DFT results

compound, space group, system, method, remark, result
monoclinic NbMo3S2Se6, #8, "neutral sulfur on the selenium site (site 2 of 6), 24-atom cell, from the pure elements", rev-vdW-DF2, -, defect formation energy -0.54 eV
orthorhombic W2SeTe3, #26, "ultrathin sheet, 2 layers", r2SCAN+rVV10, doubtful, conduction band minimum below the vacuum level 3.56 eV
(0 0 1) orthorhombic LaRhSi2 surface, #63, 8.4 Å film, r2SCAN, doubtful: it includes the strain energy of another functional's geometry, surface energy 1.28 J/m²
orthorhombic LaCuGa3, #42, -, MACE-MPA-0 (machine-learned potential), -, G_VRH 43.45 GPa; modulus of elasticity (Hill average) 108.2 GPa; elastic stiffness c11 120.7 GPa; elastic stiffness c12 28.92 GPa; elastic stiffness c13 56.48 GPa; elastic stiffness c33 115.3 GPa
Au12Cu3Zn, P4/mmm, -, r2SCAN, doubtful, DOS near EF (about ±0.4 eV) 0.309 states/eV per atom
triclinic BSeS, #2, "antimony-on-selenium substitution, 1 in 12", TASK, -, net spin magnetisation per cell 0.999 μB; largest local magnetic moment (spin contribution) 0.330 μB
TaNb2Mo5, I4/mmm, "(100) surface, 11.2 Å film", PBEsol, -, DOS near EF (about ±0.2 eV) 0.756 states/eV per atom
monoclinic lutetium pyrosilicate (Lu2Si2O7), #14, "(0 1 0)-oriented surface, 5.3 Å film", HSE06, -, conduction band minimum below the vacuum level 2.35 eV
tetragonal Cr2NiB2, #127, "nitrogen-on-boron substitution, 1 in 16", r2SCAN, doubtful, substitution energy E_sub 2.09 eV
(1 0 0) orthorhombic Mg2Y2Cu surface, #72, 9.5 Å film, HSE06, -, E_vac − EF 3.18 eV
trigonal Mg3Cd3Se5Te, #156, "phosphorus-on-selenium substitution (site 5 of 5), 1 in 20", MS0, "doubtful: the moment doesn't fit the electron count, so bands are partly filled on this k-mesh", net spin magnetisation per cell 0.560 μB; largest local magnetic moment (spin contribution) 0.165 μB
rhombohedral Ge3C, #166, -, MACE-MPA-0 (machine-learned potential), -, cell volume per atom 17.4 Å³/atom